compound; case; functional; remark; result
Ta3AlC2 MAX phase; -; LAK; not checked against measurements; "(ρ₀λ)_a, constant mean free path 80.2 ×10⁻¹⁶ Ω m²; (ρ₀λ)_c, constant mean free path 108 ×10⁻¹⁶ Ω m²; ρλ averaged over directions at constant λ 87.8 ×10⁻¹⁶ Ω m²"
[ZrF3(OH)(H2O)4](aq) ⇌ [ZrF3(OH)2(H2O)]⁻(aq) + 2 H2O + H⁺(aq); -; ωB97M-V/SMD//B3LYP-D4 with no outer waters and a literature proton hydration energy; "this method missed its lab check; the method's mean absolute error on like measurements is 4.1 log units"; "pK_a at 25 °C -0.4; standard reaction Gibbs energy at 25 °C -2.1 kJ mol⁻¹"
a free-standing (100) film of 6 cation layers cut from non-polar orthorhombic (Pbcn) Hf0.5Zr0.5O2; indexed on a 4.9 × 5.7 × 5.2 Å cell, Hf and Zr in alternate planes, with 1 H2O taken up on each face per 30 Å² cell; HSE06 on r2SCAN+rVV10 geometries; "this method missed its lab check; sensitive to the arrangement of H; the k-mesh can miss a band edge"; ionization energy from the bulk VBM averaged over both surfaces 7.91 eV
Al-substituted rutile TiO2 (8-f.u. supercell, 2 Al_Ti, 1 oxygen vacancy); one quasi-random cell, stress-free; DFT (PBEsol); not checked against measurements; energy relative to 0.75 rutile TiO2 + 0.125 corundum Al2O3 212.0 meV per formula unit